First-principles data

Q: What does r²SCAN give for Mg1 P1 Sb1 Si1 (Cc)?
A: The ΔEf is -0.29 eV atom⁻¹.